* tetragonal ordered Mg0.2Zn0.8Se in I-4, neutral v_Se center (next to 4 Zn), 30-atom cell: HSE06 calculated widest DOS gap near the Fermi level EF 2.418 eV, calculated gap between the highest occupied and lowest unoccupied levels 2.418 eV
* cubic As1 Cu3 S4 in P-43m, Nb_Cu center, 1 in 12: HSE06 N(E) within ~0.4 eV of EF 0.190 states/eV per atom
* orthorhombic Ca2 Ge4 Ir1 Rh1 in Amm2, Al_Ge center (next to 1 Ge, 2 Ir and 1 Rh), 1 in 16: SevenNet-l3i5 (machine-learned potential) ΔE_sub -0.3 eV
* BaSr4Zn in P4/mmm: PBEsol bulk modulus B 14 GPa
* rhombohedral Cu1 O8 Pd4 in R3m: MACE-MPA-0 (machine-learned potential) polycrystalline shear wave velocity 1.219 km/s, ΘD (elastic) 176.7 K
* tetragonal In1 Sn2 in I4/mmm: TM average volume per atom 26 A^3/atom
* monoclinic ordered In0.5Al0.25Ga0.25S in C2: PBEsol average distance from Al to its 4 nearest neighbors 2.277 Å
* Cu3Au-type PdCu3, Re_Pd center, 1 in 8: LDA N(E) within ~0.4 eV of EF 0.504 states/eV per atom
* LaYMg4Cd2 in P4/mmm: SevenNet-0 (machine-learned potential) ΔHf -0.2 eV per atom
* molybdenum monoboride, (100) slab, about 8 Å thick, with W for the outermost Mo: r²SCAN workfunction 4.7 eV
* tetragonal ordered SnSi1.5Ge1.5C in I-4m2, Pb_Si center (next to 4 C), 1 in 15: BEEF-vdW (remark: doubtful: it includes the strain energy of another functional's geometry) ΔE_sub -0.2 eV
* tetragonal Te1 Ti2 in I4/mmm, (100) slab, 8.7 Å film: r²SCAN surface energy 1.4 J m⁻²
* monoclinic Au1 Cr1 Mn2 N1 in P2, Ag_Au center, 1 in 6: PBEsol ΔE_sub 0.8 eV
* cubic Fe1 Ta1 in Pm-3m, (110) slab, 10.7 Å film: HISS N(E) within ~0.2 eV of EF 0.425 states/eV per atom, spin polarization around the Fermi energy 11.01 %, largest atomic spin magnetic moment 2.436 μB
* monoclinic Al1 Bi1 Ca2 O6 in P2_1/c: r²SCAN0 calculated gap between the highest occupied and lowest unoccupied levels 4.264 eV
* cubic Ir1 Ti3 in Fm-3m, neutral v_Ti center (next to 8 Ti), 32-atom cell, Ir-rich: HSE06 (remark: doubtful: it includes the strain energy of another functional's geometry) E_f -0.7 eV
* Cs6Na3Ir3OCl17 in P1: rVV10 largest atomic spin magnetic moment 0.421 μB
* Co2FeAl in Fm-3m, In substituting for Fe, 1 in 8: HSE06 (remark: doubtful: it includes the strain energy of another functional's geometry) ΔE_sub 2.1 eV
* tetragonal Mn1 Sb1 Ti1 in P4/nmm: WC bulk modulus B 126 GPa
* monoclinic strontium pyrovanadate in C2/m: HSE06 ΔHf -2.9 eV per atom
* hexagonal Au2 Nb1 in P6/mmm, Li_Nb center, 1 in 9: HSE06 (remark: doubtful) ΔE_sub 0.0 eV
* monoclinic N1 Ni3 Pd1 in C2/m, neutral v_Ni center (site 2 of 3), 30-atom cell, from the pure elements: HSE06 (remark: doubtful: it includes the strain energy of another functional's geometry) E_f 0.8 eV
* trigonal ordered In0.5Ga0.5Se0.5Te0.5 in P3m1, 2D form, 2 layers: r²SCAN+D3(BJ) cleavage energy Ecl 0.3 J m⁻²
* orthorhombic strontium stannate in Imma, Ba_Sr center, 1 in 6: r²SCAN calculated widest DOS gap near the Fermi level EF 2.393 eV, calculated gap between the highest occupied and lowest unoccupied levels 2.393 eV [experiment: undoped SrSnO3 (Pnma): band gap = 4.16 eV]
* monoclinic Mo4 Ta2 Ti1 W2 in C2/m, (100) slab, 6.4 Å film: vdW-DF (remark: doubtful: it includes the strain energy of another functional's geometry) surface energy 3.1 J m⁻²
* orthorhombic C1 Ge1 Si2 in Pmc2_1, neutral v_Si center (site 4 of 4), 32-atom cell: r²SCAN N(E) within ~0.4 eV of EF 0.191 states/eV per atom
* Mg3RhAl3Si2 in P31m, neutral Si vacancy, 54-atom cell, from the pure elements: BEEF-vdW (remark: doubtful: it includes the strain energy of another functional's geometry) E_f 0.8 eV
* rhombohedral Cr3 Rh1 S6 in R-3, Sn_Cr center (site 2 of 2), 1 in 9: PBEsol N(E) within ~0.4 eV of EF 0.324 states/eV per atom, spin polarization around the Fermi energy 0.25 %, total magnetization of the cell 5.219 μB, largest atomic spin magnetic moment 2.560 μB
* RhNiCuGa in F-43m: HSE06 (remark: doubtful: it includes the strain energy of another functional's geometry) ΔHf -0.4 eV per atom
* tetragonal Al3 Co1 Ru2 in P4/nmm, (100) slab, 10.4 Å film: HISS N(E) within ~0.2 eV of EF 0.331 states/eV per atom
* δ-chromium metal, Mg_Cr center (12-fold site), 6.25% Mg: LDA N(E) within ~0.4 eV of EF 0.954 states/eV per atom
* BaAg2GeSeTe3 in P1, Br substituting for Te (site 3 of 3), 1 in 12: HSE06 (remark: doubtful) calculated widest DOS gap near the Fermi level EF 0.448 eV